Computed values

Hf2TiV2S10 [No. 164], point defect Fe_V, substituted fraction x = 1/6 | rVV10 | substitution energy E_sub 1.83 eV
CoCuIn [No. 63], point defect Pt_Co, substituted fraction x = 1/8 | r2SCAN | mean density of states in a window of roughly ±0.4 eV centred on EF 0.498 states/eV per atom | DOS spin polarization near EF -5.58 % | total spin moment per cell 1.223 μ_B | maximum local spin moment 1.813 μ_B
GdNbO4 [P2/c] | PBEsol | ΔEf -3.21 eV/atom
Ti3Co [Imm2] | SevenNet-0 (machine-learned potential) (remark: doubtful: it relaxed to a cell whose proportions differ from the given one's by over 8%) | volume per atom 15.2 Å³ per atom
MnNi2Zn [No. 225], (110) slab, film thickness 4.0 Å | HSE06 | theoretical bandgap 0.00 eV
Y2Pd5Si2 [No. 123] | r2SCAN | a 4.135 Å | cell length c 8.974 Å
D019 Ti3Sn, (10-11) slab, film thickness 10.3 Å | PBEsol | mean density of states in a window of roughly ±0.2 eV centred on EF 1.353 states/eV per atom
Ti3C2Si MAX phase, point defect Hf_Ti (3-fold site), substituted fraction x = 1/24 | HSEsol | mean density of states in a window of roughly ±0.4 eV centred on EF 0.253 states/eV per atom
LaPtInGa2 [No. 129], (100) slab, film thickness 8.8 Å | optB88-vdW | work function 4.15 eV
Zr2Sn2PtS10 [No. 164], point defect Li_i^{×}, periodic cell with 45 atoms | LDA (remark: doubtful) | theoretical widest band gap in the vicinity of the Fermi level 0.234 eV
ordered CdS0.25Se0.5Te0.25 [No. 121], point defect I_Se, substituted fraction x = 1/8 | r2SCAN | a 6.241 Å | cell length c 12.44 Å | average of the 4 shortest interatomic distances from the doping site 3.044 Å | relative change in volume per atom 3.048 %
TaPd [No. 123], (110) slab, film thickness 9.8 Å | r2SCAN+SOC | γ_surf 2.51 J m-2
ordered FeCo2In0.5Ga0.5 [No. 123] | PET-OMat-S (machine-learned potential) | volume per atom 12.5 Å³ per atom
V6RhPd [No. 200], point defect Vac_Rh^{×}, periodic cell with 32 atoms | r2SCAN | mean density of states in a window of roughly ±0.4 eV centred on EF 1.132 states/eV per atom
PbGe2Br6 [No. 12], ultrathin sheet, 1-layer-thick film | rVV10 | hole conductivity effective mass (directional harmonic mean) 1.446 m_0
Co2PdNi2, (10-11) slab, thickness: approx. 9 Å, indexing: ordered cell, substitution: Pt for outermost Pd | AM05 | mean density of states in a window of roughly ±0.2 eV centred on EF 1.345 states/eV per atom | DOS spin polarization near EF -67.21 % | maximum local spin moment 1.917 μ_B
Na3Li3Zn2NiO6 [No. 157] | LDA+U | net spin moment 0.13 μB/atom
MnCo4Al5 [No. 123], (110) slab, film thickness 8.0 Å | r2SCAN | mean density of states in a window of roughly ±0.2 eV centred on EF 0.408 states/eV per atom | DOS spin polarization near EF -16.78 % | maximum local spin moment 3.829 μ_B
Cd7SnS2Se6 [P1], neutral S vacancy (next to 4 Cd and 2 Sn), 32-atom cell, from the pure elements | vdW-DF2 (remark: doubtful: it includes the strain energy of another functional's geometry) | formation energy E_f 1.67 eV
TiCoAl4 [No. 38], point defect C_i^{×}, periodic cell with 36 atoms | PBEsol | mean density of states in a window of roughly ±0.4 eV centred on EF 0.547 states/eV per atom
Ca2Pd6Ge3 [No. 157], point defect Pd_Ge^{×}, periodic cell with 33 atoms | r2SCAN | mean density of states in a window of roughly ±0.4 eV centred on EF 0.446 states/eV per atom
ZnMoN2 [No. 194] | MACE-MPA-0 (machine-learned potential) | ΔEf -0.15 eV/atom
RbPbTlBr6 [P312] | r2SCAN (remark: doubtful) | hole conductivity effective mass (directional harmonic mean) 4.544 m_0
Co2Pd3Ni [Cm], Ga substituting for Ni, 1 in 6 | r2SCAN | mean density of states in a window of roughly ±0.4 eV centred on EF 0.840 states/eV per atom | DOS spin polarization near EF -63.92 % | total spin moment per cell 32.77 μ_B | maximum local spin moment 2.177 μ_B
FePd5, (010) slab, ~11 Å thick, outermost Pd replaced by Pt | HSE06 | theoretical bandgap 0.00 eV
Ti2TaRu6Al3 [P-3m1], neutral Al vacancy (site 2 of 2), 36-atom cell | HSE06 | mean density of states in a window of roughly ±0.4 eV centred on EF 0.531 states/eV per atom
CaNi2Ga2 [No. 129], (100) slab, film thickness 8.2 Å | HSE06 | work function 3.82 eV
CsIBr2 [No. 166] | HSE06 | volume per atom 42.6 Å³ per atom
KCl2 [No. 12], (001) slab, film thickness 8.8 Å | LDA | CBM depth below vacuum 4.53 eV
InSn3 [I4/mmm] | r2SCAN (remark: doubtful: it relaxed to a cell whose proportions differ from the given one's by over 8%) | mean density of states in a window of roughly ±0.2 eV centred on EF 0.459 states/eV per atom | mean Fermi speed 13.17 10⁵ m/s
Mg4PdZn2 [No. 166], (0001) slab, film thickness 14.4 Å | r2SCAN | γ_surf 0.78 J m-2
BaCu2Se2 [No. 164], (11-20) slab, film thickness 10.4 Å | r2SCAN+D4 (remark: doubtful: it includes the strain energy of another functional's geometry) | γ_surf 0.41 J m-2